At the revPBE level, Li2GeWO6 (space group P4/m) shows a formation energy of -1.8 eV per atom.
At the PET-OMat-S (machine-learned potential) level, TiP (space group P63/mmc) shows a formation energy of -1.2 eV per atom. Experimentally, it has a formation enthalpy of -283 kJ/mol (hexagonal, 298 K).
According to DFT (r2SCAN), the titanium niobium silicide TiNbSi<sub>4</sub> (space group Amm2) (remark: doubtful: it includes the strain energy of another functional's geometry) has a formation energy of -0.5 eV per atom.
At the DFT (PBEsol) level, TaHf<sub>5</sub> intermetallic (space group P-62m) shows a formation energy of 0.1 eV per atom.
According to DFT (PBEsol), the hafnium rhodium silicide HfRhSi (space group P-62m) has a formation energy of -1.1 eV per atom.
According to DFT (PBEsol), the indium gallium aluminum arsenide InGa<sub>3</sub>Al<sub>2</sub>As<sub>6</sub> (space group P3m1) has a formation energy of -0.3 eV per atom.
According to DFT (PBEsol), W<sub>3</sub>GeO<sub>8</sub> (space group Pmmm) has a formation energy of -1.8 eV per atom.
According to DFT (PBE), RuNi<sub>2</sub>Sn intermetallic (space group Fm-3m) has a formation energy of 0.1 eV per atom.